DFT results

formula; system; theory; remark; result
single Ti adatom on the Cu(111) surface; -; RPBE; the same calculation in r2SCAN+rVV10 missed its lab check on barriers; hopping barrier along the easiest diffusion direction 0.007 eV
acac_ad + H2O_ad → Hacac_ad + OH_ad on the (110) surface of Mo; Hacac: acetylacetone (enol), acac: acetylacetonate; r²SCAN+rVV10//rev-vdW-DF2; not checked against measurements; reaction energy with each species adsorbed separately -0.29 eV
Si4O5N2 on Si(001); Si dangling bond (backed by three Si, a model of the Pb1 centre) near the interface, 1.0 Å into the Si from interface 2, total charge -1, reaction: Si-H + H in a bond of the channel → bare Si + H2; r²SCAN + harmonic transition-state theory; "one path at one site in one model; the bonds that change differ from those named; only H's modes are counted; no tunnelling; the same calculation in HSE06 missed its lab check"; "forward kinetic isotope effect, kH/kD, at 125 °C 3.2; forward kinetic isotope effect, kH/kD, at 400 °C 2.1; kH/kD for the reverse reaction at 125 °C 3.3; kH/kD for the reverse reaction at 400 °C 2.5"
polar orthorhombic (Pca21) HfO2 with N on 3.12% of the anion sites and F on 3.12% of the anion sites; stress-free, Hf32O60N2F2 cell, single domain, axis 1 the long one and 3 along the polarization as counted from fluorite; GGA-PBEsol; not checked against measurements; "elastic constant C44 88 GPa; elastic constant C55 90 GPa; elastic constant C66 128 GPa"
gaseous FeCp(OH); name: (cyclopentadienyl)(hydroxo)iron; binary-encounter-Bethe (BEB) theory on Hartree-Fock orbitals with an ωB97M-V threshold; "not checked against measurements; its ionization threshold is unsure; Hartree-Fock's electronic state may differ from DFT's"; "Maxwellian EII rate coefficient at kT_e = 2 eV 6.1e-16 m³/s; Maxwellian EII rate coefficient at kT_e = 3 eV 3.9e-15 m³/s; Maxwellian EII rate coefficient at kT_e = 5 eV 2.1e-14 m³/s; Maxwellian EII rate coefficient at kT_e = 10 eV 1e-13 m³/s"
the reaction Ir(CH3NC(CH3)NCH2)* → Ir* + CH3NC(CH3)NCH2* on Ir(111); -; RPBE//rev-vdW-DF2; -; activation barrier relative to the adsorbed reactant 1.23 eV
gas-phase dissociation MoCl5(NH2)⁺ (rearranged) → MoCl5 + NH2⁺; -; ωB97M-V//ωB97X-D3(BJ); not checked against measurements; dissociation energy (T = 0 K) 3.88 eV
amorphous In-Ga-Zn-O (In:Ga:Zn = 2:3:1); "In atom (neighbours O at 2.07, 2.13, 2.16, 2.29, 2.34, 2.35 and 2.63 Å; nearest metal In at 3.20 Å; 5.88 Å from the defect) at an O vacancy (charge +1; the missing O was bonded to 2 In, 1 Ga and 1 Zn; nearest metals Zn at 1.6 Å, In at 1.9 Å, In at 2.4 Å, Ga at 2.6 Å and Ga at 3.7 Å)"; r²SCAN; "not checked against measurements; a learned potential made the glass; it may ionize in a larger cell; this method's Ga and In couplings were 30 to 70% too small in two measured radicals; the isotropic part lacks core polarization; this form is never the stable one in HSE06"; "isotropic hyperfine constant A_iso of ¹¹⁵In 81.0 MHz; weakest principal hyperfine coupling to the indium-115 nucleus 80.0 MHz; intermediate-magnitude principal value of the ¹¹⁵In hyperfine tensor 80.0 MHz; largest-magnitude eigenvalue of the In-115 hyperfine matrix 83.0 MHz"